First-principles data

Q: What does DFT (r2SCAN) give for the zirconium iron germanide Zr3Fe4Ge4 [Immm, No. 71]?
A: The 4d-projected electron count per Zr site in the occupied bands is 3.2, the normalized first moment of the occupied Zr 4d projected density of states about E_F is -2.46 eV, the 3d-projected electron count per Fe site in the occupied bands is 6.8, the normalized first moment of the occupied Fe 3d projected density of states about E_F is -2.59 eV, the 4s-projected electron count per Ge site in the occupied bands is 1.4 and the normalized first moment of the occupied Ge 4s projected density of states about E_F is -9.61 eV.

Q: What does r2SCAN+rVV10 give for Ba5Bi2OS [P4/mmm]?
A: The bismuth electric field gradient (V_zz) is 0.182 ×10²¹ V/m², the EFG asymmetry (Bi) is 0.00, the unsigned quadrupole coupling constant (QCC) of Bi is 1.86 MHz, the Bi NQR frequency ν_NQR (highest line) is 0.310 MHz, the oxygen electric field gradient (V_zz) is 5.55 ×10²¹ V/m² and the EFG asymmetry (O) is 0.00.